HISS gives the monoclinic palladium nickel fluoride Pd2NiF8 (100) surface [#12] (13.4 Å film) (remark: not the ground state) a largest spin moment on one atom of 1.783 μB.
N12 predicts that La3CrAlS7 [P63] (remark: doubtful: the moment doesn't fit the electron count, so bands are partly filled on this k-mesh) has a largest spin moment on one atom of 3.168 μB.
HISS gives K2NaLi3Ni2O4 [C222] a largest spin moment on one atom of 0.912 μB.
HISS gives a (100)-oriented film of barium nickel oxide BaNiO2 (about 14 Å thick, with Se for the outermost O) a largest spin moment on one atom of 0.448 μB.
HSE06 hybrid DFT predicts that HoH3O3 [P63/m] has a largest spin moment on one atom of 3.942 μB.
DFT (PBEsol) gives tetragonal cesium chromium mercury bromide Cs2CrHg2Br4 [#139] a largest spin moment on one atom of 3.460 μB.
r2SCAN+rVV10 predicts that the trigonal CdCrIO6 (11-20) surface [#149] (5.1 Å film) (remark: not the ground state) has a largest spin moment on one atom of 0.835 μB.
PBEsol+SOC gives a neutral Ga vacancy (site 3 of 3) in Ga3AlP3As [Pmm2] (32-atom cell) a largest spin moment on one atom of 0.147 μB and a largest orbital moment on one atom, in size of 0.001 μB.